First-principles data

Task: estimate the r2SCAN+rVV10 result for cryolite-type Cl6Na3Sc.
Answer: bulk modulus 27 GPa

Q: What does r2SCAN+U give for Li2CuO2 (lithium cuprate) in Immm?
A: The bulk modulus is 100 GPa.

Task: estimate the r2SCAN meta-GGA result for Sr2Zn3Si in Cm.
Answer: bulk modulus 46 GPa

Task: estimate the r2SCAN meta-GGA result for Fe5Ge2 in R-3m.
Answer: bulk modulus 146 GPa

Task: estimate the r2SCAN meta-GGA result for Ba2GeSi2Zn in Fmmm.
Answer: bulk modulus 54 GPa

Q: What does r2SCAN meta-GGA give for LaPtY2 in Pnma?
A: The bulk modulus is 50 GPa.

Q: What does r2SCAN meta-GGA give for NpO4Sm in R-3m?
A: The bulk modulus is 195 GPa.

Task: estimate the r2SCAN meta-GGA result for Cu2Cr3TiS8 in R-3m.
Answer: bulk modulus 96 GPa